First-principles data

SrRh2B2N in I4/mmm by r2SCAN meta-GGA → ΔH_f -0.86 eV per atom
Ti2NbNi2 in P4/mbm by r2SCAN meta-GGA → ΔH_f -0.23 eV per atom
Pr₂Sc₃Si₄ in Pnma by r2SCAN meta-GGA → ΔH_f -0.85 eV per atom
Ba2Au4In2Ga in I4/mmm by r2SCAN meta-GGA → ΔH_f -0.55 eV per atom
AsSe (arsenic monoselenide) in P-3m1 by r2SCAN+rVV10 → ΔH_f -0.08 eV per atom; vs observed: As4Se4 (monoclinic, P21/c): formation enthalpy = -154 kJ/mol (298.15 K)
CaHg₂CdF₈ in I-4m2 by r2SCAN meta-GGA → ΔH_f -2.49 eV per atom
VCrP2 in Pmc21 by r2SCAN meta-GGA → ΔH_f -0.74 eV per atom
Mg₂HfZn₆ in Immm by r2SCAN meta-GGA → ΔH_f -0.10 eV per atom
Mg₂Zn in I4/mcm by r2SCAN meta-GGA → ΔH_f -0.08 eV per atom
Pb₄Bi₂S₇ in R-3m by r2SCAN+rVV10 → ΔH_f -0.57 eV per atom
Y₃IrSn in Cmcm by r2SCAN meta-GGA → ΔH_f -0.76 eV per atom
Zr₃Ni₂PdAl₃ in P-62m by r2SCAN meta-GGA → ΔH_f -0.70 eV per atom